Calculated properties

compound & space group & case & functional & remark & result & lab value \\
\hline
ordered Ba$_{0.5}$Sr$_{0.5}$NbO$_{3}$ & Fm-3m, no. 225 & at 10 gigapascals & TM & - & density of states within about 0.2 eV of the Fermi energy 0.232 states/eV per atom & - \\
YScPd$_{2}$Ga$_{2}$ intermetallic & P-3m1, no. 164 & - & PBEsol & - & density of states within about 0.2 eV of the Fermi energy 0.559 states/eV per atom; Voigt–Reuss–Hill shear modulus 41.13 GPa; E$_{Hill}$ 109.1 GPa; elastic constant C$_{11}$ 212.8 GPa; elastic constant C$_{12}$ 108.4 GPa; elastic constant C$_{13}$ 64.57 GPa & - \\
Hf$_{2}$C (hafnium carbide) & P-31m, no. 162 & - & PBEsol & - & density of states within about 0.2 eV of the Fermi energy 0.836 states/eV per atom & - \\
TaCo$_{2}$B$_{2}$ (tantalum cobalt boride) & I4/mmm, no. 139 & biaxially strained by -2.25% in the (110) plane & HSE03 & - & density of states within about 0.2 eV of the Fermi energy 0.341 states/eV per atom; energy relative to the unstrained structure 22.96 meV atom⁻¹; mean in-plane stress (negative in compression) -18.09 GPa & - \\
Ru$_{2}$Ag intermetallic & P-6m2, no. 187 & - & r2SCAN & - & density of states within about 0.2 eV of the Fermi energy 0.630 states/eV per atom; near-E$_{F}$ spin polarization -11.10 %; max. atomic spin moment m$_{s}$ 1.215 μB & - \\
TaMoW$_{3}$ intermetallic & I4mm, no. 107 & - & rev-vdW-DF2 & - & density of states within about 0.2 eV of the Fermi energy 0.342 states/eV per atom & - \\
CrCo2 & P63/mmc & - & LDA & - & density of states within about 0.2 eV of the Fermi energy 1.057 states/eV per atom; Voigt–Reuss–Hill shear modulus 147.5 GPa; E$_{Hill}$ 380.8 GPa; elastic constant C$_{11}$ 515.9 GPa; elastic constant C$_{12}$ 230.1 GPa; elastic constant C$_{13}$ 159.8 GPa & - \\
V$_{6}$RhPd intermetallic & Pm-3, no. 200 & - & LDA & - & density of states within about 0.2 eV of the Fermi energy 1.125 states/eV per atom & - \\
La2InGe & P4/mmm & - & r2SCAN & - & density of states within about 0.2 eV of the Fermi energy 0.637 states/eV per atom; average Fermi velocity 4.073 10⁵ m/s; orientationally averaged unscreened plasma frequency 3.838 eV; intraband plasma frequency ω$_{p}$ (E ∥ ab) 3.732 eV; ħω_p,c 4.042 eV; orientationally averaged ρλ figure of merit 18.28 10⁻¹⁶ Ω m² & - \\
AuAg$_{4}$ intermetallic & I4/m, no. 87 & at 5 gigapascals & mBEEF & - & density of states within about 0.2 eV of the Fermi energy 0.248 states/eV per atom & - \\
Pd2AuZn3 & P4/mmm & - & HISS & - & density of states within about 0.2 eV of the Fermi energy 0.202 states/eV per atom & - \\
ZrVAg intermetallic & P4/nmm, no. 129 & at 5 gigapascals & AM05 & - & density of states within about 0.2 eV of the Fermi energy 0.774 states/eV per atom & - \\
Ta$_{4}$InGeN$_{2}$ & P-6m2, no. 187 & - & TPSS & - & density of states within about 0.2 eV of the Fermi energy 0.414 states/eV per atom & - \\
L12 NbZn$_{3}$ & - & - & LDA & - & density of states within about 0.2 eV of the Fermi energy 0.324 states/eV per atom; average Fermi velocity 5.750 10⁵ m/s & - \\
BaLiCu$_{2}$ intermetallic & R3m, no. 160 & - & r²SCAN+D3(BJ) & - & density of states within about 0.2 eV of the Fermi energy 0.626 states/eV per atom; average Fermi velocity 3.453 10⁵ m/s & - \\
Ca2Mg3Pd2 & C2/m & +2% biaxial strain in the (001) plane & r²SCAN+rVV10 & - & density of states within about 0.2 eV of the Fermi energy 0.497 states/eV per atom; energy relative to the unstrained structure 3.981 meV atom⁻¹; mean in-plane stress (negative in compression) 1.319 GPa & - \\
Sc$_{3}$AlO (scandium aluminum oxide) & Pmmm, no. 47 & keeping the Sc$_{3}$InO lattice & PBEsol & - & density of states within about 0.2 eV of the Fermi energy 0.588 states/eV per atom; orientationally averaged unscreened plasma frequency 3.323 eV; orientationally averaged ρλ figure of merit 16.51 10⁻¹⁶ Ω m² & - \\
HfMo$_{2}$N$_{2}$ (hafnium molybdenum nitride) & Immm, no. 71 & - & PBEsol & - & density of states within about 0.2 eV of the Fermi energy 0.470 states/eV per atom; orientationally averaged unscreened plasma frequency 4.649 eV; orientationally averaged ρλ figure of merit 10.70 10⁻¹⁶ Ω m² & - \\
Fe$_{3}$GaN (iron gallium nitride) & Pm-3m, no. 221 & - & MS0 & - & density of states within about 0.2 eV of the Fermi energy 0.606 states/eV per atom & - \\
Mo$_{3}$Cu intermetallic & Cmmm, no. 65 & keeping the V$_{3}$Cu lattice & r2SCAN & - & density of states within about 0.2 eV of the Fermi energy 0.495 states/eV per atom; average Fermi velocity 7.518 10⁵ m/s & - \\
ScPt$_{2}$Si$_{2}$ (scandium platinum silicide) & I4/mmm, no. 139 & keeping the ScNi$_{2}$Si$_{2}$ lattice & HISS & - & density of states within about 0.2 eV of the Fermi energy 0.304 states/eV per atom & - \\
Nb$_{2}$TiMo intermetallic & Fm-3m, no. 225 & keeping the Nb$_{2}$WMo lattice & optB86b-vdW & - & density of states within about 0.2 eV of the Fermi energy 1.471 states/eV per atom; average Fermi velocity 4.429 10⁵ m/s & - \\
Zr$_{4}$C$_{2}$AsSe & P-6m2, no. 187 & - & PBEsol & - & density of states within about 0.2 eV of the Fermi energy 0.380 states/eV per atom; Voigt–Reuss–Hill shear modulus 109.2 GPa; E$_{Hill}$ 269.7 GPa; elastic constant C$_{11}$ 279.4 GPa; elastic constant C$_{12}$ 97.11 GPa; elastic constant C$_{13}$ 117.5 GPa & - \\
SrZnPdGe2 & I-4m2 & on the lattice of SrMgPdGe2 & WC & - & density of states within about 0.2 eV of the Fermi energy 0.375 states/eV per atom & - \\
LuCoIrGe2 & I-4m2 & - & HSE06 & - & density of states within about 0.2 eV of the Fermi energy 0.224 states/eV per atom; Voigt–Reuss–Hill shear modulus 85.51 GPa; E$_{Hill}$ 217.5 GPa; elastic constant C$_{11}$ 254.7 GPa; elastic constant C$_{12}$ 106.8 GPa; elastic constant C$_{13}$ 107.5 GPa & - \\
CaRhAl intermetallic & P-62m, no. 189 & - & PBEsol & - & density of states within about 0.2 eV of the Fermi energy 0.424 states/eV per atom; Voigt–Reuss–Hill shear modulus 34.28 GPa; E$_{Hill}$ 91.34 GPa; elastic constant C$_{11}$ 127.1 GPa; elastic constant C$_{12}$ 64.52 GPa; elastic constant C$_{13}$ 78.35 GPa & - \\
Sr3N2 & P-3m1 & - & r2SCAN & - & density of states within about 0.2 eV of the Fermi energy 0.857 states/eV per atom & - \\
infinite-layer SrCuO2 & P4/mmm & +0.75% uniaxial strain along [100] & PBEsol & - & density of states within about 0.2 eV of the Fermi energy 0.177 states/eV per atom; average Fermi velocity 6.785 10⁵ m/s; energy relative to the unstrained structure 0.466 meV atom⁻¹; applied uniaxial stress (σ > 0 for tension) 1.523 GPa & - \\
TlGeP & P3m1, no. 156 & - & r²SCAN+SOC & - & density of states within about 0.2 eV of the Fermi energy 0.025 states/eV per atom & - \\
Y$_{3}$Pd$_{2}$Al intermetallic & P4/mmm, no. 123 & - & PBEsol & - & density of states within about 0.2 eV of the Fermi energy 0.620 states/eV per atom; Voigt–Reuss–Hill shear modulus 33.81 GPa; E$_{Hill}$ 89.48 GPa; elastic constant C$_{11}$ 124.0 GPa; elastic constant C$_{12}$ 67.73 GPa; elastic constant C$_{13}$ 68.57 GPa & - \\
TaMoPt2 & Cmmm & - & r2SCAN & - & density of states within about 0.2 eV of the Fermi energy 0.663 states/eV per atom; average Fermi velocity 4.053 10⁵ m/s; orientationally averaged unscreened plasma frequency 5.194 eV; orientationally averaged ρλ figure of merit 10.39 10⁻¹⁶ Ω m² & - \\
B2 MnPd & - & biaxially strained by -2.4% in the (001) plane & TM & not the ground state & density of states within about 0.2 eV of the Fermi energy 0.454 states/eV per atom; average Fermi velocity 5.363 10⁵ m/s; near-E$_{F}$ spin polarization -43.15 %; max. atomic spin moment m$_{s}$ 3.964 μB; mean in-plane stress (negative in compression) 1.567 GPa & unstrained MnPd (P4/mmm): ordered moment 4.4 μB (for Mn, neutron diffraction) \\